| compound | space group | theory | ΔE(VB1–VB2) [eV] |
|---|---|---|---|
| CsCaBiCl6 | P312 | r²SCAN+rVV10 | 0.67 |
| monoclinic KY(NH2)4 | C2/c | r2SCAN meta-GGA | 0.00 |
| rhombohedral Cs2Pb(CO3)2 | R-3m | r2SCAN meta-GGA | 0.05 |
| cubic NaCu3TiTe4 | P-43m | r²SCAN+rVV10 | 0.00 |